| formula | case | method | remark | out-of-plane polar cation–anion displacement in cation layer 2 [angstrom] | out-of-plane polar cation–anion displacement in cation layer 3 [angstrom] | out-of-plane polar cation–anion displacement in cation layer 4 [angstrom] | out-of-plane polar cation–anion displacement in cation layer 5 [angstrom] | out-of-plane polar cation–anion displacement in cation layer 6 [angstrom] | out-of-plane polar cation–anion displacement in cation layer 7 [angstrom] |
|---|---|---|---|---|---|---|---|---|---|
| polar Pca2_1 Hf0.5Zr0.5O2(001) slab between the Nb faces of two NbN(111) electrodes shorted together | 8 cation planes thick, ordered alloy, rock-salt NbN strained to fit the film, abrupt single-domain model, polarization counted from cubic fluorite, polarized from bottom to top, with one O moved from the film's outermost layer into the electrode at the bottom interface, one per 79 Å², neutral cell, planes counted from the interface that the polarization points away from | r2SCAN+rVV10 | not checked against measurements; an electrode reconstructed; the defect may be spread over several sites | 0.25 | 0.26 | 0.26 | 0.26 | 0.26 | 0.25 |